compound & space group & case & method & remark & result \\
\hline
amorphous In-Zn-O with In:Zn = 1:3 & - & Zn atom (neighbours O at 1.97, 2.02 and 2.07 Å; H at 1.66 Å; nearest metal Zn at 2.60 Å; 1.66 Å from the defect) at interstitial H (charge -1; as H on metal; nearest metals Zn at 1.7 Å, Zn at 1.7 Å, Zn at 2.9 Å, In at 2.9 Å and Zn at 3.1 Å) & HSE06 ΔSCF on r2SCAN geometries & not checked against measurements; a learned potential made the glass; usually not the lowest form at this charge; without the cell's charged background, about 0.2 eV higher per unit of positive charge & zinc 2p core-level binding energy minus its mean value in the film without defects 0.27 eV \\
a-InGaZnO$_{4}$ cooled at a rate of 3 × 10¹² K/s & - & Zn atom (neighbours O at 1.89, 1.94, 2.11 and 2.13 Å; nearest metal Ga at 2.73 Å; 3.78 Å from the defect) at an O vacancy (charge +2; the missing O was bonded to 2 Ga and 1 Zn; nearest metals Ga at 1.9 Å, Zn at 1.9 Å, Ga at 2.0 Å, Zn at 3.2 Å and Zn at 3.3 Å) & r2SCAN ΔSCF & not checked against measurements; a learned potential made the glass; without the cell's charged background, about 0.2 eV higher per unit of positive charge & zinc 2p core-level binding energy minus its mean value in the film without defects 0.72 eV \\
wurtzite ZnO & P63mc & N on O's site next to interstitial H, charge 0, atom: Zn with 3 O at 1.98 to 1.99 Å and 1 N at 2.02 Å, 2.0 Å from the defect & PBEsol ΔSCF on r2SCAN geometries & such values missed their lab check, which had only other elements & E$_{B}$(Zn 2p) − E$_{B}$(Zn 2p, perfect crystal) 0.22 eV \\
amorphous In-Ga-Zn oxide (In:Ga:Zn = 3:2:1) & - & Zn atom (neighbours O at 1.98, 2.06, 2.09 and 2.19 Å; H at 1.81 Å; nearest metal In at 3.15 Å; 1.81 Å from the defect) at interstitial H (charge -1; as H on metal; nearest metals Zn at 1.8 Å, In at 1.9 Å, Ga at 2.9 Å, Zn at 3.1 Å and In at 3.1 Å) & HSE06 ΔSCF on r2SCAN geometries & not checked against measurements; a learned potential made the glass; usually not the lowest form at this charge; without the cell's charged background, about 0.2 eV higher per unit of positive charge & zinc 2p core-level binding energy minus its mean value in the film without defects -0.16 eV \\
amorphous In-Zn oxide (In:Zn = 5:1) & - & Zn atom (neighbours O at 1.89, 1.92, 2.00 and 2.01 Å; nearest metal In at 2.93 Å), defect-free, quenched sample 2 & LAK ΔSCF on r2SCAN geometries & not checked against measurements; a learned potential made the glass & zinc 2p core-level binding energy minus its mean value in the film without defects -0.01 eV \\
amorphous 1:2:1 indium-gallium-zinc oxide & - & Zn atom (neighbours O at 1.99, 2.01, 2.10 and 2.11 Å; H at 1.82 Å; nearest metal Zn at 2.92 Å; 1.82 Å from the defect) at interstitial H (charge -1; as H on metal; nearest metals Zn at 1.8 Å, In at 1.9 Å, Zn at 2.8 Å, Ga at 3.0 Å and Zn at 3.2 Å) & LAK ΔSCF on r2SCAN geometries & not checked against measurements; a learned potential made the glass; usually not the lowest form at this charge; includes a lasting rearrangement of the glass; without the cell's charged background, about 0.2 eV higher per unit of positive charge & zinc 2p core-level binding energy minus its mean value in the film without defects -0.47 eV \\
a-Al$_{2}$O$_{3}$/a-InGaZn$_{4}$O$_{7}$ stack & - & Zn atom (bonded to 4 O at 1.90 to 2.16 Å and 1 Zn at 2.69 Å; 4.4 Å from the defect's centre; 4.4 Å into the amorphous InGaZn4O7 from the interface) at C on O's site with added H (charge +4; spin moment 1 μB; 1.6 Å into the amorphous InGaZn4O7 from the interface) in a stack & HSE06 ΔSCF & atoms' shifts narrowly missed their lab check; one small model of the interface; the mean of any spin-split line; includes a wider rearrangement of the stack; a lower structure may be missing & Zn 2p core-level shift with respect to the mean binding energy in the interior of a-InGaZn$_{4}$O$_{7}$ without the defect 1.11 eV \\
amorphous In-Zn-O with In:Zn = 1:5 & - & Zn atom (neighbours O at 1.97, 2.11, 2.21 and 2.41 Å; H at 1.62 Å; nearest metal Zn at 2.70 Å; 1.62 Å from the defect) at interstitial H (charge -1; as H on metal; nearest metals Zn at 1.6 Å, In at 2.1 Å, Zn at 2.6 Å, Zn at 3.2 Å and Zn at 3.2 Å) & LAK ΔSCF on r2SCAN geometries & not checked against measurements; a learned potential made the glass; usually not the lowest form at this charge; without the cell's charged background, about 0.2 eV higher per unit of positive charge & zinc 2p core-level binding energy minus its mean value in the film without defects 0.72 eV \\
amorphous 3:1:1 indium-gallium-zinc oxide & - & Zn atom (neighbours O at 1.94, 2.01 and 2.05 Å; H at 1.64 Å; nearest metal In at 3.10 Å; 1.64 Å from the defect) at an O vacancy holding one H (charge -1; as H on metal; the missing O was bonded to 2 In and 2 Zn; nearest metals Ga at 1.6 Å, In at 1.6 Å, Zn at 2.1 Å, Ga at 3.2 Å and Zn at 3.4 Å) & r2SCAN ΔSCF & not checked against measurements; a learned potential made the glass; it may ionize in a larger cell; metals trap two of the electrons, and in HSE06 such forms are almost never as stable as charge +1; without the cell's charged background, about 0.2 eV higher per unit of positive charge & zinc 2p core-level binding energy minus its mean value in the film without defects -0.19 eV \\
amorphous In-Zn-O with In:Zn = 1:2 & - & Zn atom (with a share of the trapped electrons; neighbours O at 1.95, 1.96 and 2.07 Å; nearest metal In at 2.58 Å; 3.04 Å from the defect) at interstitial H (charge -1; as a hydroxyl; nearest metals Zn at 2.3 Å, Zn at 2.4 Å, Zn at 2.5 Å, In at 2.8 Å and Zn at 3.0 Å) & HSE06 ΔSCF on r2SCAN geometries & not checked against measurements; a learned potential made the glass; metals trap two of the electrons, and in HSE06 such forms are almost never as stable as charge +1; without the cell's charged background, about 0.2 eV higher per unit of positive charge & zinc 2p core-level binding energy minus its mean value in the film without defects -0.04 eV \\
amorphous Ga-Zn oxide (Ga:Zn = 1:2) & - & Zn atom (neighbours O at 1.91, 1.91 and 2.03 Å; H at 1.71 Å; nearest metal Zn at 2.61 Å; 1.71 Å from the defect) at an O vacancy holding two H (charge 0; as two H on metals; the missing O was bonded to 1 Ga and 3 Zn; nearest metals Zn at 1.6 Å, Ga at 1.9 Å, Zn at 1.9 Å, Zn at 3.0 Å and Zn at 3.2 Å) & HSE06 ΔSCF on r2SCAN geometries & not checked against measurements; a learned potential made the glass & zinc 2p core-level binding energy minus its mean value in the film without defects -0.45 eV \\
amorphous 1:1:4 indium-gallium-zinc oxide & - & Zn atom (with a share of the trapped electrons; neighbours O at 1.96 and 1.97 Å; nearest metal Zn at 2.42 Å; 1.66 Å from the defect) at an O vacancy holding one H (charge -1; as H on metal; the missing O was bonded to 4 Zn; nearest metals Zn at 1.5 Å, Zn at 1.7 Å, In at 2.1 Å, Zn at 2.7 Å and Zn at 3.3 Å) & r2SCAN ΔSCF & not checked against measurements; a learned potential made the glass; it may ionize in a larger cell; metals trap two of the electrons, and in HSE06 such forms are almost never as stable as charge +1; without the cell's charged background, about 0.2 eV higher per unit of positive charge & zinc 2p core-level binding energy minus its mean value in the film without defects -0.18 eV \\
amorphous 1:3:2 indium-gallium-zinc oxide & - & Zn atom (neighbours O at 1.85, 1.90 and 1.93 Å; nearest metal Ga at 3.11 Å; 2.38 Å from the defect) at interstitial H (charge +1; as a hydroxyl; nearest metals Zn at 2.4 Å, Ga at 2.4 Å, In at 2.7 Å, Zn at 3.1 Å and In at 3.1 Å) & LAK ΔSCF on r2SCAN geometries & not checked against measurements; a learned potential made the glass; without the cell's charged background, about 0.2 eV higher per unit of positive charge & zinc 2p core-level binding energy minus its mean value in the film without defects 0.84 eV \\
amorphous 4:2:3 indium-gallium-zinc oxide & - & Zn atom (neighbours O at 1.93, 2.00, 2.02, 2.07 and 2.48 Å; nearest metal Zn at 2.98 Å), defect-free, melt-quenched sample 5 & HSE06 ΔSCF on r2SCAN geometries & not checked against measurements; a learned potential made the glass & zinc 2p core-level binding energy minus its mean value in the film without defects -0.11 eV \\
amorphous 5:1:6 indium-gallium-zinc oxide & - & Zn atom (with a share of the trapped electrons; neighbours O at 1.91, 2.12 and 2.13 Å; nearest metal Zn at 2.39 Å; 4.11 Å from the defect) at interstitial H (charge -1; as a hydroxyl; nearest metals Zn at 2.3 Å, Zn at 2.4 Å, Zn at 2.8 Å, Zn at 2.8 Å and In at 2.8 Å) & r2SCAN ΔSCF & not checked against measurements; a learned potential made the glass; it may ionize in a larger cell; metals trap two of the electrons, and in HSE06 such forms are almost never as stable as charge +1; includes a lasting rearrangement of the glass; without the cell's charged background, about 0.2 eV higher per unit of positive charge & zinc 2p core-level binding energy minus its mean value in the film without defects 0.35 eV \\
amorphous Ga-Zn-O with Ga:Zn = 1:5 & - & Zn atom (with a share of the trapped electrons; neighbours O at 1.95 and 1.96 Å; H at 2.00 Å; nearest metal Zn at 2.46 Å; 1.44 Å from the defect) at an O vacancy holding one H (charge -1; as H on metal; the missing O was bonded to 4 Zn; nearest metals Zn at 1.4 Å, Zn at 1.6 Å, Zn at 1.8 Å, Zn at 2.2 Å and Zn at 3.6 Å) & HSE06 ΔSCF on r2SCAN geometries & not checked against measurements; a learned potential made the glass; metals trap two of the electrons, and in HSE06 such forms are almost never as stable as charge +1; without the cell's charged background, about 0.2 eV higher per unit of positive charge & zinc 2p core-level binding energy minus its mean value in the film without defects 0.18 eV \\
rutile stannic oxide & - & vacancy–Zn defect pair (V$_{O}$–Zn$_{Sn}$), charge 0, atom: Zn with 5 O at 1.96 to 2.10 Å, part of the defect & r2SCAN ΔSCF & such values missed their lab check, which had only other elements & Zn 2p core-level shift with respect to Zn_Sn in the -2 charge state 1.18 eV; initial-state contribution to the Zn 2p core-level shift relative to substitutional Zn on the Sn site in charge state -2 1.39 eV; final-state contribution to the Zn 2p core-level shift relative to Zn on the Sn site in charge state -2 -0.21 eV \\
elemental silicon-I & - & Zn–Zn defect pair (Zn$_{Si}$–Zn$_{Si}$), charge -2, atom: Zn with 3 Si at 2.33 Å and 1 Zn at 2.88 Å, part of the defect & r2SCAN ΔSCF & such values missed their lab check, which had only other elements; one k-point can split like atoms by about 0.3 eV & Zn 2p core-level shift with respect to Zn_Si in the -2 charge state 0.67 eV; initial-state contribution to the Zn 2p core-level shift relative to substitutional Zn on the Si site in charge state -2 0.33 eV; final-state contribution to the Zn 2p core-level shift relative to Zn on the Si site in charge state -2 0.34 eV \\
amorphous 2:2:1 indium-gallium-zinc oxide & - & Zn atom (with a share of the trapped electrons; neighbours O at 1.98, 1.98 and 2.01 Å; nearest metal In at 2.62 Å; 5.42 Å from the defect) at interstitial H (charge -1; as a hydroxyl; nearest metals In at 2.6 Å, In at 2.8 Å, In at 2.9 Å, Ga at 3.0 Å and In at 3.1 Å) & LAK ΔSCF on r2SCAN geometries & not checked against measurements; a learned potential made the glass; the structure isn't a minimum in HSE06; metals trap two of the electrons, and in HSE06 such forms are almost never as stable as charge +1; includes a lasting rearrangement of the glass; without the cell's charged background, about 0.2 eV higher per unit of positive charge & zinc 2p core-level binding energy minus its mean value in the film without defects -0.16 eV \\
amorphous 1:1:2 indium-gallium-zinc oxide & - & Zn atom (neighbours O at 1.93, 1.93, 1.98 and 2.11 Å; nearest metal Zn at 2.81 Å), defect-free, melt-quenched sample 2 & LAK ΔSCF on r2SCAN geometries & not checked against measurements; a learned potential made the glass & zinc 2p core-level binding energy minus its mean value in the film without defects 0.08 eV \\
amorphous In-Ga-Zn oxide (In:Ga:Zn = 1:3:6) & - & Zn atom (neighbours O at 1.86, 1.87 and 1.92 Å; nearest metal Zn at 2.96 Å; 2.77 Å from the defect) at interstitial H (charge +1; as a hydroxyl; nearest metals Zn at 2.4 Å, Ga at 2.5 Å, Zn at 2.6 Å, Zn at 2.8 Å and Zn at 2.9 Å) & r2SCAN ΔSCF & not checked against measurements; a learned potential made the glass; without the cell's charged background, about 0.2 eV higher per unit of positive charge & zinc 2p core-level binding energy minus its mean value in the film without defects 0.49 eV \\
zincblende SiGe & - & Zn at an interstitial site (Zn$_{i}$), an ordered alloy, charge 0, atom: Zn with 4 Si at 2.47 Å and 6 Ge at 2.82 to 2.84 Å, part of the defect & PBEsol ΔSCF on r2SCAN geometries & such values missed their lab check, which had only other elements; one k-point can split like atoms by about 0.3 eV & Zn 2p core-level shift with respect to Zn_Si in the -2 charge state 1.30 eV \\
a-SiO$_{2}$/a-InGaZnO$_{4}$ stack & - & Zn atom (bonded to 4 O at 1.92 to 2.00 Å; 2.4 Å from the defect's centre; 0.4 Å into the amorphous InGaZnO4 from the interface) at an O vacancy with added 2 H (charge +2; 1.0 Å into the amorphous SiO2 from the interface) in a stack & r2SCAN ΔSCF on HSE06 geometries & atoms' shifts narrowly missed their lab check; one small model of the interface; includes a wider rearrangement of the stack & Zn 2p core-level shift with respect to the mean binding energy in the interior of a-InGaZnO$_{4}$ without the defect 0.58 eV \\
amorphous 3:1:2 indium-gallium-zinc oxide & - & Zn atom (neighbours O at 1.91, 2.01 and 2.05 Å; H at 1.67 Å; nearest metal Zn at 2.66 Å; 1.67 Å from the defect) at an O vacancy holding one H (charge -1; as H on metal; the missing O was bonded to 2 In and 2 Zn; nearest metals In at 1.3 Å, In at 1.7 Å, In at 2.8 Å, Zn at 3.8 Å and Ga at 3.8 Å) & r2SCAN ΔSCF & not checked against measurements; a learned potential made the glass; metals trap two of the electrons, and in HSE06 such forms are almost never as stable as charge +1; without the cell's charged background, about 0.2 eV higher per unit of positive charge & zinc 2p core-level binding energy minus its mean value in the film without defects 0.14 eV \\